Calculated properties

* beryllium and titanium co-doped zinc blende AlN, 8.33 at.% Be and 8.33 at.% Ti on the cation sublattice, fully relaxed, single Al40Be4Ti4N48 SQS: r2SCAN+rVV10 (remark: the same calculation in HSE06 missed its lab check) calculated band-gap energy (counting any defect levels) 2.60 eV
* cubic MgZn7Se8 (F-43m), Cu replacing Zn, chemically ordered alloy, 4b site, 4 Se neighbors, mean bond length 2.47 Å: DD-RSH-CAM (remark: this method missed its lab check on levels) photoluminescence linewidth at 300 K for recombination of a conduction-band electron with the defect in charge state 0 0.25 eV
* gas-phase protolysis MoH2Cp2 + (CH3)3CNH2 → MoH((CH3)3CNH)Cp2 + H2: r2SCAN-D4//ωB97X-D3(BJ) (remark: the same calculation in ωB97M-V missed its lab check on transition metals' reaction enthalpies) enthalpy of reaction at 298 K 63.5 kJ mol⁻¹
* cubic zinc-blende ZnO with 16.7% of the cations substituted by Mn, fully relaxed, single Zn40Mn8O48 SQS: LDA (remark: not checked against measurements; an electronic state is unsure) lattice parameter a 4.513 Å
* Si0.5Ge0.5(100) passivated with OH on the Si end and H on the Ge end of every dimer, switching sides from one dimer to the next in the row, O atom (in C5H2F6O2; bonded to H and C; donating an H bond to O) of reacted hexafluoroacetylacetone (enol) (inserted into a surface Ge-Si bond), surface coverage 0.82 nm⁻²: r2SCAN ΔSCF on r2SCAN+rVV10 geometries (remark: its lab check passed, but had no case like this; one random arrangement of the alloy; other products may be lower) EB(O 1s) (adsorbate-free surface E_vac = 0, calibrated to one experimental line) 537.82 eV
* product complex of the gas-phase protolysis Mo(CH2CHCH2)Cp(CO)2 + H2O2 → Mo(OOH)Cp(CO)2 + CH3CHCH2, 2S+1 = 1: PW6B95-D3(BJ)//ωB97X-D3(BJ) (remark: not checked against measurements) H − H(separated reactants) at 298 K -17.5 kJ mol⁻¹
* cubic Y2O3 (Ia-3), Sn on Y's site, on the Y site with 6 O neighbours at a mean 2.28 Å, net spin 0 μB at charge +1 and 1 μB at charge 0: DD-r2SCAN (remark: one charge is never the lowest (negative U); from an extrapolated curve; such barriers missed their lab check, and real ones can be far lower) Eb,n (classical, CC diagram, q = +1 before capture) 0.03 eV, Marcus-theory energy barrier to electron capture, initial charge +1 0.00 eV
* amorphous In-Zn-O with In:Zn = 2:1, O atom (neighbours In at 2.07 Å (which has 5 O), In at 2.08 Å (6 O), In at 2.08 Å (5 O)), defect-free, melt-quenched sample 5, broadened by 1 eV, energy scale aligned to the experimental peak of ZnO: r2SCAN with half a core hole (remark: such values missed their lab check; a learned potential made the glass) E_onset (O K-edge, σ = 0.25 Mb) 531.40 eV, normalized first moment of the O K-edge XAS spectrum over 528–548 eV 538.50 eV, energy position of peak 1 of 4 in the O K-edge X-ray absorption near-edge structure 533.5 eV, absorption peak position E_peak at the O K edge (peak 2 of 4) 536.6 eV, hν at O K-edge XAS peak 3 of 4 539.4 eV, O K-edge XAS peak position (4th of 4 peaks) 543.8 eV
* silicon (111) capped with CH3, one group per top silicon atom, one impact of a neutral 25 eV Ar atom, perpendicular incidence, target point 0.1 Å from the highest Si, line 0.96 Å from H lying 2.3 Å above the top and 0.99 Å from H lying 2.3 Å above the top, substrate at 0 K: r2SCAN molecular dynamics (remark: one trajectory, not a mean) maximum recoil energy of any H target atom 1.54 eV
* N at the Σ17 (410)[001] symmetric tilt grain boundary in fcc Cu, 1.26 solute atoms per nm²: GGA-PBEsol (remark: the same calculation in r2SCAN missed its lab check) impurity segregation energy at its preferred segregation site, relative to its preferred site in bulk copper (negative if bound) -1.02 eV
* SiH4 on nickel-terminated δ-Ni2Si(100) (axes b < a < c) with a pre-existing silicon coverage of 13.4 atoms per nm², slab cell with a surface area of 1.05 nm²: r2SCAN+rVV10//rev-vdW-DF2 (remark: the same calculation in rev-vdW-DF2 missed its lab check on clean surfaces) energy of adsorption (negative = exothermic) -0.29 eV
* decomposition CH3OH* → CH3* + OH* at 1.9 (EtCp) nm⁻² precoverage on Rh(111), slab cell with a surface area of 1.57 nm²: r2SCAN+rVV10//rev-vdW-DF2 (remark: the same calculation in rev-vdW-DF2 missed its lab check on clean surfaces' barriers; the slab's lower magnetic state isn't used; it binds differently on the clean surface; the clean surface's cell may differ in width) TS energy shift, covered minus clean surface, gas-referenced 0.35 eV